{"compound": "Bi1 Mg2 Mn1 O6", "space_group": "P1", "system": "temperature: 300", "method": "DFT-HSE06", "remark": "without scattering by spins", "lattice contribution to the thermal conductivity at 300 K, maximum over all directions (Boltzmann transport, HSE06) [W/(m K)]": 8.67, "isotropic average of κ_l at 300 K in the absence of isotopic disorder (HSE06 Boltzmann transport calculation) [W/(m K)]": 7.57, "lattice contribution to the a-axis thermal conductivity at 300 K (HSE06 + BTE) [W/(m K)]": 7.91, "bb component of the lattice thermal conductivity tensor at 300 K (BTE with HSE06 force constants) [W/(m K)]": 7.53, "BTE-predicted c-direction phonon thermal conductivity κ_ph at 300 K in HSE06 [W/(m K)]": 8.64}
{"compound": "calcite-type AlBO3", "system": "temperature: 300", "method": "DFT-HSE06", "lattice contribution to the thermal conductivity at 300 K, maximum over all directions (Boltzmann transport, HSE06) [W/(m K)]": 42.97, "isotropic average of κ_l at 300 K in the absence of isotopic disorder (HSE06 Boltzmann transport calculation) [W/(m K)]": 42.77, "four-phonon scattering fraction for heat-carrying phonons at 300 K (BTE, HSE06) [%]": 3.3, "phonon mean free path at which the normalized cumulative κ_L reaches 0.5 (BTE with HSE06, T = 300 K) [nm]": 35.5, "lattice contribution to the a-axis thermal conductivity at 300 K (HSE06 + BTE) [W/(m K)]": 42.97, "bb component of the lattice thermal conductivity tensor at 300 K (BTE with HSE06 force constants) [W/(m K)]": 42.97}
{"compound": "Ca2 F2 S1", "space_group": "P-3m1", "method": "DFT-HSE06", "lattice contribution to the thermal conductivity at 300 K, maximum over all directions (Boltzmann transport, HSE06) [W/(m K)]": 6.06}
{"compound": "BiSb3O9", "space_group": "P21/m", "method": "DFT-HSE06", "lattice contribution to the thermal conductivity at 300 K, maximum over all directions (Boltzmann transport, HSE06) [W/(m K)]": 7.17}
{"compound": "As1 Gd2 O5", "space_group": "P-1", "system": "temperature: 300", "method": "DFT-HSE06", "remark": "without scattering by spins", "lattice contribution to the thermal conductivity at 300 K, maximum over all directions (Boltzmann transport, HSE06) [W/(m K)]": 2.31, "isotropic average of κ_l at 300 K in the absence of isotopic disorder (HSE06 Boltzmann transport calculation) [W/(m K)]": 1.84, "lattice contribution to the a-axis thermal conductivity at 300 K (HSE06 + BTE) [W/(m K)]": 1.78, "bb component of the lattice thermal conductivity tensor at 300 K (BTE with HSE06 force constants) [W/(m K)]": 2.27, "BTE-predicted c-direction phonon thermal conductivity κ_ph at 300 K in HSE06 [W/(m K)]": 1.55}
{"compound": "B1 Ca1 Ga1 O4", "space_group": "Ccc2", "method": "DFT-HSE06", "lattice contribution to the thermal conductivity at 300 K, maximum over all directions (Boltzmann transport, HSE06) [W/(m K)]": 4.08}
{"compound": "Al1 Ge1 O3", "space_group": "P-31m", "method": "DFT-HSE06", "lattice contribution to the thermal conductivity at 300 K, maximum over all directions (Boltzmann transport, HSE06) [W/(m K)]": 50.54}
{"compound": "SrGeO3", "space_group": "Pm-3m", "method": "DFT-HSE06", "lattice contribution to the thermal conductivity at 300 K, maximum over all directions (Boltzmann transport, HSE06) [W/(m K)]": 8.69}
{"compound": "As1 B6", "space_group": "R-3m", "system": "temperature: 300", "method": "DFT-HSE06", "lattice contribution to the thermal conductivity at 300 K, maximum over all directions (Boltzmann transport, HSE06) [W/(m K)]": 163.17, "isotropic average of κ_l at 300 K in the absence of isotopic disorder (HSE06 Boltzmann transport calculation) [W/(m K)]": 165.58, "four-phonon scattering fraction for heat-carrying phonons at 300 K (BTE, HSE06) [%]": 1.3, "phonon mean free path at which the normalized cumulative κ_L reaches 0.5 (BTE with HSE06, T = 300 K) [nm]": 631.2, "lattice contribution to the a-axis thermal conductivity at 300 K (HSE06 + BTE) [W/(m K)]": 163.17, "bb component of the lattice thermal conductivity tensor at 300 K (BTE with HSE06 force constants) [W/(m K)]": 163.17, "expt.": "thermal conductivity 1.2 W/(cm K) (single crystal, 298 K)"}
{"compound": "C1 N2 Zn1", "space_group": "I-42d", "method": "DFT-HSE06", "lattice contribution to the thermal conductivity at 300 K, maximum over all directions (Boltzmann transport, HSE06) [W/(m K)]": 8.44}
{"compound": "Cd1 Hg3 Te4", "space_group": "P-43m", "system": "temperature: 300", "method": "DFT-HSE06", "lattice contribution to the thermal conductivity at 300 K, maximum over all directions (Boltzmann transport, HSE06) [W/(m K)]": 1.10, "isotropic average of κ_l at 300 K in the absence of isotopic disorder (HSE06 Boltzmann transport calculation) [W/(m K)]": 1.11, "four-phonon scattering fraction for heat-carrying phonons at 300 K (BTE, HSE06) [%]": 37.0, "phonon mean free path at which the normalized cumulative κ_L reaches 0.5 (BTE with HSE06, T = 300 K) [nm]": 33.3, "lattice contribution to the a-axis thermal conductivity at 300 K (HSE06 + BTE) [W/(m K)]": 1.10, "bb component of the lattice thermal conductivity tensor at 300 K (BTE with HSE06 force constants) [W/(m K)]": 1.10}
{"compound": "grossite CaAl4O7", "system": "temperature: 300", "method": "DFT-HSE06", "lattice contribution to the thermal conductivity at 300 K, maximum over all directions (Boltzmann transport, HSE06) [W/(m K)]": 12.24, "isotropic average of κ_l at 300 K in the absence of isotopic disorder (HSE06 Boltzmann transport calculation) [W/(m K)]": 9.82, "four-phonon scattering fraction for heat-carrying phonons at 300 K (BTE, HSE06) [%]": 6.5, "phonon mean free path at which the normalized cumulative κ_L reaches 0.5 (BTE with HSE06, T = 300 K) [nm]": 42.0, "lattice contribution to the a-axis thermal conductivity at 300 K (HSE06 + BTE) [W/(m K)]": 8.92, "bb component of the lattice thermal conductivity tensor at 300 K (BTE with HSE06 force constants) [W/(m K)]": 8.21}
{"compound": "O3 Sc1 V1", "space_group": "Ibca", "system": "temperature: 300, grain: 50", "method": "DFT-HSE06", "remark": "without scattering by spins, k-mesh untested", "lattice contribution to the thermal conductivity at 300 K, maximum over all directions (Boltzmann transport, HSE06) [W/(m K)]": 14.98, "isotropic average of κ_l at 300 K in the absence of isotopic disorder (HSE06 Boltzmann transport calculation) [W/(m K)]": 14.50, "lattice contribution to the a-axis thermal conductivity at 300 K (HSE06 + BTE) [W/(m K)]": 14.98, "bb component of the lattice thermal conductivity tensor at 300 K (BTE with HSE06 force constants) [W/(m K)]": 14.86, "BTE-predicted c-direction phonon thermal conductivity κ_ph at 300 K in HSE06 [W/(m K)]": 13.64}
{"compound": "Ga1 In3 P4", "space_group": "P-43m", "system": "temperature: 300", "method": "DFT-HSE06", "lattice contribution to the thermal conductivity at 300 K, maximum over all directions (Boltzmann transport, HSE06) [W/(m K)]": 54.56, "isotropic average of κ_l at 300 K in the absence of isotopic disorder (HSE06 Boltzmann transport calculation) [W/(m K)]": 55.46, "four-phonon scattering fraction for heat-carrying phonons at 300 K (BTE, HSE06) [%]": 24.8, "phonon mean free path at which the normalized cumulative κ_L reaches 0.5 (BTE with HSE06, T = 300 K) [nm]": 596.2, "lattice contribution to the a-axis thermal conductivity at 300 K (HSE06 + BTE) [W/(m K)]": 54.56, "bb component of the lattice thermal conductivity tensor at 300 K (BTE with HSE06 force constants) [W/(m K)]": 54.56}
{"compound": "Sr2FeAlO6", "space_group": "Fm-3m", "system": "temperature: 300", "method": "DFT-HSE06", "remark": "without scattering by spins", "lattice contribution to the thermal conductivity at 300 K, maximum over all directions (Boltzmann transport, HSE06) [W/(m K)]": 8.91, "isotropic average of κ_l at 300 K in the absence of isotopic disorder (HSE06 Boltzmann transport calculation) [W/(m K)]": 8.93, "lattice contribution to the a-axis thermal conductivity at 300 K (HSE06 + BTE) [W/(m K)]": 8.91, "bb component of the lattice thermal conductivity tensor at 300 K (BTE with HSE06 force constants) [W/(m K)]": 8.91, "BTE-predicted c-direction phonon thermal conductivity κ_ph at 300 K in HSE06 [W/(m K)]": 8.91}
{"compound": "Ag2 Cd1 S4 Si1", "space_group": "Pc", "system": "temperature: 300", "method": "DFT-HSE06", "lattice contribution to the thermal conductivity at 300 K, maximum over all directions (Boltzmann transport, HSE06) [W/(m K)]": 0.75, "isotropic average of κ_l at 300 K in the absence of isotopic disorder (HSE06 Boltzmann transport calculation) [W/(m K)]": 0.70, "four-phonon scattering fraction for heat-carrying phonons at 300 K (BTE, HSE06) [%]": 23.2, "phonon mean free path at which the normalized cumulative κ_L reaches 0.5 (BTE with HSE06, T = 300 K) [nm]": 50.6, "lattice contribution to the a-axis thermal conductivity at 300 K (HSE06 + BTE) [W/(m K)]": 0.69, "bb component of the lattice thermal conductivity tensor at 300 K (BTE with HSE06 force constants) [W/(m K)]": 0.65}